When the Ba–Ba complex (Ba_Hf–Ba_Hf) in m-HfO2 is calculated with DFT-HSE06, the pairing energy (Ba_Hf^2- + Ba_Hf^2- ⇌ (Ba_Hf-Ba_Hf)^4-, positive if bound) is 0.31 eV.

When a (110) slab of Ag2SnSiTe4 (space group Fmm2) (Te-terminated, with Te and Ag2SnSi beneath, from the bulk band edges) is calculated with DFT-HSE06, the electron affinity (EA) is 4.38 eV.

We ran r2SCAN with HSE06 band edges on an As-for-O substitution (As_O) in sinoite (Si2ON2) and found that its (2+/+) charge transition level below the CBM is 6.12 eV, its (+/0) charge transition level above the VBM is 1.41 eV, its (+/0) charge transition level below the CBM is 5.19 eV, its (0/-) charge transition level above the VBM is 3.24 eV and its (0/-) charge transition level below the CBM is 3.37 eV.

When a single copper impurity atom in L10 FePd is calculated with DFT-r2SCAN (remark: it replaces Fe), the dissolution energy at saturation is 0.22 eV and the solute relaxation volume is -0.4 Å³ per solute atom.

We ran DFT-HSE06 on the Al–O complex (Al_Si–O_C) in 4H-SiC and found that its pairing energy (Al_Si^- + O_C^2+ ⇌ (Al_Si-O_C)^+, positive if bound) is 1.82 eV, its pairing energy (Al_Si^- + O_C^+ ⇌ (Al_Si-O_C)^0, positive if bound) is 1.31 eV and its pairing energy (Al_Si^- + O_C^0 ⇌ (Al_Si-O_C)^-, positive if bound) is 0.75 eV.

When K4SnO4 (space group P-1) is calculated with r2SCAN with HSE06 band edges (remark: only lower bounds), the depth of the n-type pinning level below EC is -0.64 eV.

We ran DFT-r2SCAN on the N–S complex (N_P–S_P) in InP and found that its pairing energy (N_P^0 + S_P^+ ⇌ (N_P-S_P)^+, positive if bound) is 0.02 eV.

We ran DFT-HSE06 on the C–Ca complex (C_O–Ca_Ga) in β-Ga2O3 (space group C2/m) (remark: the host may rearrange around C_O–Ca_Ga(+3); C_O–Ca_Ga(+3) may not be converged; the host may rearrange around C_O–Ca_Ga(+1)) and found that its (3+/+) charge transition level above the VBM is 2.48 eV and its (3+/+) charge transition level below the CBM is 1.71 eV.